Computed values

We ran GGA-PBEsol on Al1 Ga2 In1 O6 (R3) and found that its electron effective mass m* is 0.25 mₑ.
We ran r2SCAN+rVV10 on GeSb2S4 (R3m) (remark: doubtful: the gap is so narrow that the bands may be inverted) and found that its electron effective mass m* is 0.28 mₑ.
We ran GGA-PBE on Bi1 Br6 Cs2 Tl1 (Fm3̄m) (-1.6% biaxial strain in the (001) plane) and found that its electron effective mass m* is 0.25 mₑ.
When Cd4BeZnSe2Te4 (P3m1) is calculated with GGA-PBE, the electron effective mass m* is 0.09 mₑ.